formula & functional & remark & result \\
\hline
InAs/Zn$_{0.25}$Cd$_{0.5}$Mg$_{0.25}$Se heterostructure, coherently strained to (110)-oriented InAs & HSE06+SOC & - & barrier height for holes going from InAs to Zn$_{0.25}$Cd$_{0.5}$Mg$_{0.25}$Se 0.975 eV; calculated bandgap of InAs 0.300 eV; calculated bandgap of Zn$_{0.25}$Cd$_{0.5}$Mg$_{0.25}$Se 1.82 eV \\
Cu (111) (Fm$\bar{3}$m) grown on TaMoN (001) (P4/nmm) & r²SCAN+rVV10 & - & ideal work of separation (W$_{sep}$) 2.08 J/m2; shortest film–substrate distance 2.18 Å; CPD 2.16 eV \\
P63/mmc CaIn2P2(0001) on Fd-3m Si(111) & r²SCAN+rVV10 & - & ideal work of separation (W$_{sep}$) 3.41 J/m2; shortest film–substrate distance 2.58 Å; interface dipole -0.559 eV \\
Ag (100) (Fm$\bar{3}$m) deposited on Y$_2$Si$_2$O$_7$ (110) (C2/m) & r²SCAN+rVV10 with HSE06 band edges & this method failed a lab check: a barrier's change between two metals on one substrate & barrier height Φ$_{Bn}$ 2.49 eV; barrier height Φ$_{Bp}$ 4.12 eV \\
PbZrO$_3$ (001) (Pbam)/CdS (100) (F$\bar{4}$3m) interface & r²SCAN+rVV10 with HSE06 band edges & - & barrier height for holes going from PbZrO$_3$ to CdS 0.394 eV; barrier height for electrons going from CdS to PbZrO$_3$ 1.82 eV \\
Pnma SrIn2O4(001) on Fd-3m Si(110), fit 3 & r²SCAN+rVV10 & - & ideal work of separation (W$_{sep}$) 1.93 J/m2; shortest film–substrate distance 1.71 Å; interface dipole -1.77 eV \\
bilayer MnCl$_2$ & r²SCAN+rVV10 & - & work of adhesion (W$_{ad}$) 0.190 J/m2; shear stiffness per unit area 10.6 GPa/nm; van der Waals gap (nucleus to nucleus) 3.06 Å \\
Nb (100) (Im$\bar{3}$m) grown on Gd$_3$NbO$_7$ (010) (Cmcm) & r²SCAN+rVV10 & - & shortest film–substrate distance 2.11 Å; interface dipole 0.0708 eV \\
RuO$_2$ on top of AlGaSb$_2$ (001) & DFT (r2SCAN) & - & interface energy -5.81 J/m2 \\
GeSb$_2$Te$_4$ (0001) (R$\bar{3}$m)/Sb$_2$Te$_3$ (0001) (R$\bar{3}$m) interface & r²SCAN+rVV10 with HSE06 band edges & - & barrier height for holes going from GeSb$_2$Te$_4$ to Sb$_2$Te$_3$ 0.128 eV; barrier height for electrons going from Sb$_2$Te$_3$ to GeSb$_2$Te$_4$ 0.143 eV \\
P63/mmc YCuO2(11-20) on Pbcm CaNb2O4(100) & r²SCAN+rVV10 & - & ideal work of separation (W$_{sep}$) 1.49 J/m2; shortest film–substrate distance 2.01 Å; interface dipole 0.266 eV \\
V$_3$B$_2$ (100) (P4/mbm) deposited on Ba$_2$ZnO$_3$ (001) (C2/c) & r²SCAN+rVV10 with HSE06 band edges & this method failed a lab check: a barrier's change between two metals on one substrate & barrier height Φ$_{Bn}$ 0.474 eV; barrier height Φ$_{Bp}$ 4.00 eV \\
Ru (10$\bar{1}$0) (P6$_3$/mmc) deposited on C (111) (Fd$\bar{3}$m), coincidence cell 3 & r²SCAN+rVV10 with HSE06 band edges & this method failed a lab check: a barrier's change between two metals on one substrate & barrier height Φ$_{Bn}$ 4.23 eV; barrier height Φ$_{Bp}$ 1.08 eV \\
Cr$_3$C (001) (Pnma) grown on WC (11$\bar{2}$0) (P$\bar{6}$m2), coincidence cell 3 & r²SCAN+rVV10 & - & ideal work of separation (W$_{sep}$) 6.49 J/m2; shortest film–substrate distance 1.88 Å; CPD -0.321 eV \\
BN (0001) (P6$_3$/mmc)/YNiBi (110) (F$\bar{4}$3m) interface & r²SCAN+rVV10 with HSE06 band edges & - & barrier height for holes going from BN to YNiBi -3.69 eV; barrier height for electrons going from YNiBi to BN 1.60 eV \\
RbErS$_2$ (0001) (R$\bar{3}$m)/Ge (100) (Fd$\bar{3}$m) interface, coincidence cell 2 & r²SCAN+rVV10 with HSE06 band edges & 4f levels left out & barrier height for holes going from RbErS$_2$ to Ge -0.485 eV; barrier height for electrons going from Ge to RbErS$_2$ 2.01 eV \\